Relaxed structures from a DFT study of the aqueous cleavage of the Si-N bond of Si(NH2)(OH)2-NHSiH3 (a cluster model of silicon nitride) by H3PO4 with H3O⁺; 3 further explicit waters, its parts already together

They can include metastable forms and fragments. Learned potentials proposed many of the starting structures.

The reactants' complex (20 H, 2 N, 10 O, 1 P and 2 Si atoms, charge +1, singlet), relaxed in B3LYP-D4 in a continuum of water:
35
pbc="F F F"
N 1.254 -0.827 1.118
Si 2.103 -0.831 -0.517
O 1.917 -2.341 -1.075
O 1.373 0.344 -1.354
N 3.732 -0.459 -0.281
Si 4.506 1.096 -0.143
O -2.429 -0.15 0.736
P -2.142 0.699 -0.55
O -3.505 1.045 -1.222
O -1.244 0.01 -1.526
O -1.593 2.083 -0.047
O -1.178 -2.394 0.935
O -5.303 2.271 0.169
O 0.539 1.951 1.488
O -0.7 -2.663 -1.698
H 0.99 0.139 1.401
H 1.853 -1.208 1.861
H 1.003 -2.599 -1.363
H 0.382 0.298 -1.462
H 4.359 -1.265 -0.218
H 5.094 1.553 -1.428
H 3.483 2.078 0.29
H 5.591 1.007 0.863
H -1.973 -1.058 0.813
H 0.387 2.309 2.377
H -1.54 -3.094 1.5
H -1.097 -2.761 0.021
H -4.198 1.529 -0.652
H -5.046 3.19 0.351
H -5.419 1.869 1.045
H -0.774 2.048 0.54
H 1.294 2.453 1.134
H 0.384 -1.399 1.124
H -1.028 -1.738 -1.808
H -1.074 -3.185 -2.424

The products' complex (20 H, 2 N, 10 O, 1 P and 2 Si atoms, charge +1, singlet), relaxed in B3LYP-D4 in a continuum of water:
35
pbc="F F F"
N -1.32 1.188 1.537
Si 0.113 1.475 0.446
O -0.137 2.856 -0.335
O 1.422 1.557 1.372
N 2.658 -1.844 -0.282
Si 3.734 -0.631 -1.115
O -1.024 -0.058 -2.731
P -0.592 -0.847 -1.534
O 0.132 0.157 -0.495
O 0.331 -2.008 -1.716
O -1.858 -1.362 -0.699
O -0.935 -1.608 2.061
O 1.735 -0.958 2.244
O -3.455 0.783 -0.338
O -2.043 2.346 -2.132
H -1.415 1.9 2.273
H -2.216 1.169 1.001
H -0.833 2.836 -1.053
H 0.813 -1.311 2.291
H 1.755 -1.983 -0.821
H 4.111 -1.245 -2.402
H 4.894 -0.427 -0.226
H 2.929 0.588 -1.284
H -3.219 1.434 -1.038
H 3.102 -2.767 -0.191
H -1.253 0.255 1.997
H -1.41 -2.186 2.677
H -1.292 -1.807 1.172
H -4.42 0.8 -0.251
H 2.17 -1.212 3.073
H -2.287 2.92 -2.874
H 2.381 -1.547 0.685
H -2.568 -0.667 -0.598
H 1.682 0.698 1.806
H -1.682 1.504 -2.522

An intermediate (20 H, 2 N, 10 O, 1 P and 2 Si atoms, charge +1, singlet), relaxed in B3LYP-D4 in a continuum of water:
35
pbc="F F F"
N 2.411 -0.602 -1.47
Si 1.131 0.211 -0.232
O 0.369 0.806 -1.601
O 0.715 -1.337 0.252
N 2.371 1.076 0.586
Si 2.192 2.159 1.927
O -2.276 1.326 -0.37
P -1.604 1.181 0.956
O -2.21 -0.003 1.789
O -1.88 2.516 1.766
O -0.083 0.988 0.888
O -2.668 -0.711 -1.921
O -0.82 -0.467 -3.69
O -1.544 -2.604 -0.645
O -0.358 -1.536 2.818
H 2.888 0.087 -2.06
H 1.945 -1.256 -2.108
H -0.211 -0.006 -3.064
H -0.67 -2.21 -0.396
H 3.334 0.937 0.284
H 1.383 3.363 1.614
H 3.566 2.614 2.272
H 1.613 1.518 3.135
H -0.456 1.294 -1.438
H 0.149 -1.137 3.544
H -1.494 2.549 2.659
H -1.537 -0.6 2.246
H -2.022 -0.578 -2.706
H 3.138 -1.139 -0.986
H -0.962 0.151 -4.424
H -2.559 0.101 -1.314
H -2.268 -1.51 -1.398
H -1.34 -3.357 -1.22
H -0.624 -2.415 3.134
H 0.382 -1.411 1.173

An intermediate (20 H, 2 N, 10 O, 1 P and 2 Si atoms, charge +1, singlet), relaxed in B3LYP-D4 in a continuum of water:
35
pbc="F F F"
N 2.478 0.123 1.252
Si 0.53 0.244 1.442
O 0.688 1.323 2.682
O 0.369 -1.372 1.675
N -1.388 0.482 1.646
Si -2.044 2.167 1.702
O -0.255 -0.975 -1.733
P 0.36 0.383 -1.624
O 0.444 0.843 -0.125
O 1.8 0.479 -2.224
O -0.392 1.514 -2.38
O -2.735 -0.819 -0.602
O 3.318 -1.382 -1.259
O -2.905 1.56 -1.907
O 1.232 -2.893 -0.449
H 2.911 1.04 1.093
H 2.92 -0.266 2.092
H 1.563 1.589 2.999
H 2.705 -2.129 -1.048
H -1.872 -0.054 0.898
H -1.965 2.632 3.1
H -1.245 3.006 0.792
H -3.452 2.1 1.256
H 0.597 -2.385 -1.009
H -1.656 -0.003 2.512
H 2.79 -0.466 0.466
H -3.323 -1.589 -0.614
H -1.902 -1.088 -1.056
H -3.033 0.686 -1.459
H 2.442 -0.248 -1.907
H 4.047 -1.747 -1.782
H -3.439 1.522 -2.716
H -1.411 1.557 -2.217
H 0.81 -2.004 1.06
H 1.012 -3.831 -0.558

An intermediate (20 H, 2 N, 10 O, 1 P and 2 Si atoms, charge +1, singlet), relaxed in B3LYP-D4 in a continuum of water:
35
pbc="F F F"
N 1.868 -0.525 -2.033
Si 0.945 0.066 -0.429
O -0.238 0.834 -1.341
O 0.707 -1.542 -0.079
N 2.281 1.006 0.092
Si 2.437 1.988 1.512
O -2.333 -0.048 1.74
P -1.309 1.091 1.506
O -1.31 1.97 2.771
O -1.784 2.019 0.339
O 0.072 0.544 1.175
O 0.19 -2.53 -3.485
O -0.028 1.205 4.812
O -1.81 -0.961 -2.538
O -2.704 -1.759 -0.08
H 2.105 0.253 -2.656
H 1.296 -1.188 -2.582
H -0.823 0.239 -1.884
H 0.232 -1.715 0.746
H 3.105 1.015 -0.507
H 2.362 1.218 2.781
H 1.436 3.081 1.581
H 3.787 2.605 1.435
H -2.48 -0.736 0.967
H -0.801 1.625 3.608
H -1.276 1.736 -0.494
H 0.241 -3.422 -3.105
H 0.292 -2.657 -4.441
H 2.745 -1.014 -1.824
H -0.382 0.386 5.197
H 0.88 0.985 4.542
H -2.458 -0.718 -3.216
H -1.177 -1.591 -2.966
H -2.421 -1.477 -0.988
H -3.645 -1.982 -0.155
